Computed values

* orthorhombic scandium molybdate, neutral O vacancy, under oxygen-rich conditions, 8d position at fractional coordinates 0.09, 0.08, 0.17: r2SCAN unrelaxed formation energy E_f 5.61 eV, change in net magnetisation 0.0 μB
* V5Ge3 (space group No. 193), neutral vanadium vacancy, 4d (1/3, 2/3, z) with z = 0, V-rich chemical potentials: r2SCAN unrelaxed formation energy E_f 1.87 eV, change in net magnetisation -1.6 μB
* Na2PdS2 (space group No. 36), neutral Na vacancy, lattice site 4a (0 0.07 0), μ_Na at the Na-rich limit: r2SCAN unrelaxed formation energy E_f 2.88 eV
* HgZn2Se3 (space group No. 9), neutral Se vacancy, lattice site 4a (0.14 0.09 0.4), μ_Se at the Se-rich limit: r2SCAN+rVV10 unrelaxed formation energy E_f 3.53 eV, change in net magnetisation 0.0 μB
* Th8Tc3Te4S (space group No. 166), neutral Th vacancy, Wyckoff site 18h, x = 0.16, y = 0.84, z = 0.1, thorium-rich growth: r2SCAN+rVV10 unrelaxed formation energy E_f 3.45 eV, change in net magnetisation 0.0 μB
* SrPt4P6 (space group C2/c), neutral Sr vacancy, Sr-rich: r2SCAN unrelaxed formation energy E_f 4.05 eV, change in net magnetisation 0.0 μB
* AgMg2AlS4 (space group No. 121), neutral Al vacancy, Al-rich growth conditions: r2SCAN unrelaxed formation energy E_f 7.43 eV, change in net magnetisation 1 μB
* Co4N (space group Pm-3m), neutral Co vacancy, site 1a at 0 0 0, Co-rich: r2SCAN unrelaxed formation energy E_f 0.73 eV, change in net magnetisation -1.4 μB
* Ag3BiCd2O6 (space group No. 12), neutral O vacancy, O-rich chemical potentials, position 8j, (x, y, z) = (0.09, 0.35, 0.33): r2SCAN unrelaxed formation energy E_f 2.36 eV, change in net magnetisation 0.0 μB
* TaRh2 (space group No. 62), neutral Ta vacancy, Ta-rich growth conditions: r2SCAN unrelaxed formation energy E_f 3.56 eV, change in net magnetisation 0.0 μB
* Ti2InC MAX phase, neutral Ti vacancy, Ti-rich growth conditions: r2SCAN unrelaxed formation energy E_f 5.42 eV, change in net magnetisation 0.0 μB
* LaPdIn2 (space group No. 63), neutral Pd vacancy, Pd-rich growth conditions: r2SCAN unrelaxed formation energy E_f 2.12 eV, change in net magnetisation 0.0 μB
* alpha-aluminum oxide (space group No. 167), neutral Al vacancy, Al-rich growth conditions: r2SCAN unrelaxed formation energy E_f 14.28 eV, change in net magnetisation 3 μB
* Ti4Ga5Al (space group No. 83), neutral Ti vacancy, Ti-rich growth conditions: r2SCAN unrelaxed formation energy E_f 2.34 eV, change in net magnetisation 0.0 μB
* Sb2AsS2 (space group C2/m), neutral Sb vacancy, site 4i at 0.05 0 0.33, Sb-rich: r2SCAN+rVV10 (remark: ends as S on Sb's site beside a vacancy of S) unrelaxed formation energy E_f 2.64 eV
* Cu3NiO(PO4)2 (space group P21/c), neutral P vacancy, site 4e at 0.03 0.16 0.86, P-rich: r2SCAN+U unrelaxed formation energy E_f 15.30 eV, change in net magnetisation 1 μB